Calculated properties

Compound & System & Method & Remark & Result \\
\hline
an O vacancy with added H near the interface of amorphous HfO2 on amorphous In2O3 & 5.4 Å into the amorphous HfO2 from interface 1 & HSE06 hybrid DFT & one site in one model; the defect moves or rebonds away from this site; a lower structure may be missing; the passivant doesn't stay bonded at the defect; includes a wider rearrangement of the stack; not checked against measurements & H binding energy with E_F at the valence band edge of a-In2O3 (free-atom reference, positive = bound) 5.28 eV; binding energy with respect to atomic H (positive = exothermic binding) at E_F = E_V + E_g/2 of amorphous In2O3 4.26 eV; binding energy E_b referenced to an isolated H atom, positive for a bound state, for the Fermi level at the conduction band minimum of amorphous In2O3 3.24 eV \\
N dangling bond (backed by two Si) with added H near the interface of Si3N4 on the polar faces of GaN & 5.4 Å into amorphous Si3N4 from interface 1 (Ga face, (0001), of GaN) & HSE06 hybrid DFT & one site in one model; a lower structure may be missing; not checked against measurements & binding energy with respect to free atomic hydrogen for a mid-gap Fermi level in GaN (positive means favourable) 4.76 eV; binding energy with respect to free atomic hydrogen for a Fermi level at the GaN conduction-band edge (positive means favourable) 3.35 eV \\
an O dangling bond (backed by two Al) with added H near the interface of amorphous Al2O3 on monolayer WSe2 & 1.5 Å into the amorphous Al2O3 from interface 1 & HISS & one site in one model; a lower structure may be missing; not checked against measurements & E_bind (free H atom reference, >0 = bound), E_F = E_VBM of single-layer WSe2 5.10 eV; energy released on binding a free H atom, Fermi level at the middle of the monolayer WSe2 band gap 4.19 eV; energy to remove the bound H as a free atom, with E_F at the CBM of monolayer WSe2 3.28 eV \\
near-interface C_O plus H in an a-Al2O3/a-InGaZn4O7 stack & 1.9 Å from interface 1 on the amorphous InGaZn4O7 side & HSE06 hybrid DFT & one site in one model; includes a wider rearrangement of the stack; not checked against measurements & energy required to remove the H atom to a free neutral atom at fixed defect charge +3 2.30 eV; energy required to remove the H atom to a free neutral atom at fixed defect charge +1 3.18 eV; energy required to remove the H atom to a free neutral atom at fixed defect charge -1 2.72 eV; binding energy E_b referenced to an isolated H atom, positive for a bound state, for the Fermi level at the conduction band minimum of amorphous InGaZn4O7 2.54 eV \\
near-interface N_O plus H in an a-Al2O3/a-InGa3Zn2O8 stack & 0.2 Å from interface 1 on the amorphous InGa3Zn2O8 side & r2SCAN meta-GGA & one site in one model; not checked against measurements & energy required to remove the H atom to a free neutral atom at fixed defect charge 0 4.53 eV; binding energy E_b referenced to an isolated H atom, positive for a bound state, for the Fermi level at the conduction band minimum of amorphous InGa3Zn2O8 4.41 eV \\
near-interface Si vacancy with added H at Si4O5N2 on Si(001) & 1.0 Å deep in Si, measured from interface 1 & HISS & one site in one model; its rebonding leaves an atom further out short of a bond; the passivant doesn't stay bonded at the defect; not checked against measurements & energy required to remove the H atom to a free neutral atom at fixed defect charge +2 2.38 eV \\
H-decorated V_P near the interface of In0.5Ga0.5As grown pseudomorphically on InP(001) & in the InP, 2.3 Å away from interface 1 & HISS & one site in one model; not checked against measurements & binding energy with respect to free atomic hydrogen for a Fermi level at the In0.5Ga0.5As conduction-band edge (positive means favourable) 2.49 eV \\
near-interface N_O plus H in an a-HfO2/a-In3GaZn2O8 stack & 2.6 Å from interface 1 on the amorphous In3GaZn2O8 side & HSE06 hybrid DFT & one site in one model; includes a wider rearrangement of the stack; its depth differs with its charge; the passivant doesn't stay bonded at the defect; not checked against measurements & energy required to remove the H atom to a free neutral atom at fixed defect charge +4 2.89 eV; energy required to remove the H atom to a free neutral atom at fixed defect charge +3 3.46 eV \\
C on O's site with added H near the interface of amorphous SiO2 on amorphous InGaZnO4 (model 2) & 3.4 Å from interface 2 on the amorphous InGaZnO4 side & HISS & one site in one model; not checked against measurements & energy required to remove the H atom to a free neutral atom at fixed defect charge -1 4.14 eV; binding energy E_b referenced to an isolated H atom, positive for a bound state, for the Fermi level at the conduction band minimum of amorphous InGaZnO4 3.88 eV \\
V_Ga-H complex near the interface of Al2O3 on As-terminated In0.5Ga0.5As(001) & 5.4 Å below the upper Al2O3/As-terminated In0.5Ga0.5As(001) interface (interface 1), in the In0.5Ga0.5As & HISS & one site in one model; the defect moves or rebonds away from this site; not checked against measurements & binding energy with respect to free atomic hydrogen for a mid-gap Fermi level in In0.5Ga0.5As (positive means favourable) 2.17 eV \\
near-interface C_O plus H in an a-Al2O3/a-In3GaZn2O8 stack & 0.3 Å from interface 1 on the amorphous Al2O3 side & HSE06 hybrid DFT & one site in one model; includes a wider rearrangement of the stack; not checked against measurements & energy required to remove the H atom to a free neutral atom at fixed defect charge +4 2.22 eV; energy required to remove the H atom to a free neutral atom at fixed defect charge +2 2.29 eV; energy required to remove the H atom to a free neutral atom at fixed defect charge 0 2.51 eV \\
O at the C site with added H near the interface between SiO2 and 4H-SiC(11-20) & 2.5 Å into the 4H-SiC from interface 1 & r2SCAN meta-GGA & one site in one model; includes a wider rearrangement of the stack; not checked against measurements & energy required to remove the H atom to a free neutral atom at fixed defect charge +2 3.22 eV \\
nitrogen vacancy with an added hydrogen atom near the interface of Al2O3 deposited on GaN(0001) & depth 0.9 Å in the GaN, N-polar (000-1) face against Al2O3, interface 2 & HISS & one site in one model; includes a wider rearrangement of the stack; not checked against measurements & energy required to remove the H atom to a free neutral atom at fixed defect charge +1 1.02 eV; binding energy with respect to free atomic hydrogen for a Fermi level at the GaN conduction-band edge (positive means favourable) 2.18 eV \\
Si on Ga's site with added H near the interface of Al2SiO5 on GaN(0001) & 3.5 Å into the GaN from interface 1, the Ga face, (0001), of GaN against Al2SiO5 & HSE06 hybrid DFT & one site in one model; not checked against measurements & binding energy with respect to free atomic hydrogen for a Fermi level at the GaN conduction-band edge (positive means favourable) 1.13 eV \\
O dangling bond (backed by one Ge) with added H near the interface of GeO2 on Ge(001) & 5.0 Å from interface 2 on the amorphous GeO2 side & HISS & one site in one model; a lower structure may be missing; not checked against measurements & energy required to remove the H atom to a free neutral atom at fixed defect charge 0 5.45 eV; energy required to remove H as a free atom with E_F at the top of the Ge valence band 5.45 eV; hydrogen binding energy referenced to the free atom for a Fermi level in the middle of the germanium band gap (positive when bound) 5.20 eV; H binding energy with respect to the isolated atom, Fermi energy at the conduction-band edge of Ge (positive if binding is favourable) 4.74 eV \\
P on Si's site with added H near the interface of pseudomorphic Si0.5Ge0.5 on Si(001) & 3.4 Å deep in Si, measured from interface 1 & HSE06 hybrid DFT & one site in one model; the passivant doesn't stay bonded at the defect; its depth differs with its charge; not checked against measurements & binding energy with respect to free atomic hydrogen (positive if favorable) for a Fermi level at the Si0.5Ge0.5 valence band edge 0.93 eV; binding energy with respect to free atomic hydrogen for a mid-gap Fermi level in Si0.5Ge0.5 (positive means favourable) 1.30 eV; binding energy with respect to free atomic hydrogen for a Fermi level at the Si0.5Ge0.5 conduction-band edge (positive means favourable) 1.66 eV \\